Computed values

Task: estimate the GFN1-xTB (tight binding) result for Al3As2P [P63mc] (under uniaxial strain of -1% in the [1-100] direction).
Answer: average volume per atom 21.4 Å³ per atom

Task: estimate the GGA-PBEsol result for LaAlCO [P63mc].
Answer: lowest zone-centre optic mode frequency (negative when imaginary) 83.73 cm⁻¹, average electronic part of the relative permittivity 8.705, isotropic average of the lattice thermal conductivity tensor at 300 K 8.554 W/(m K), phonon thermal conductivity perpendicular to the c-axis at 300 K 6.986 W/(m K), average lattice thermal conductivity of the isotopically pure crystal at 300 K 8.556 W/(m K) and directionally averaged long-wavelength refractive index 2.950

Q: What does Tersoff (force field) give for SiGe9 [I-4m2] (remark: without LO-TO splitting)?
A: The highest phonon wavenumber at q = 0 (without LO–TO splitting) is 432 cm⁻¹.

Task: estimate the WC result for the Hf-In-Ga compound Hf2InGa [P4/mmm].
Answer: bulk modulus B0 118 GPa